Computed values

Task: estimate the PBE+D4 result for a neutral Cu interstitial defect (Cuᵢ) in Cd₃Hg₂S₄Se (space group Cm) (30-atom cell, μ_i = μ_i(pure element)) (remark: doubtful: it includes the strain energy of another functional's geometry).
Answer: ΔE_f 1.15 eV

Task: estimate the DFT (LDA) result for the neutral Nb vacancy (VNb) in YNbB₄ (space group Pmmm) (24-atom cell, μ_i = μ_i(pure element)) (remark: doubtful: it includes the strain energy of another functional's geometry).
Answer: ΔE_f 5.55 eV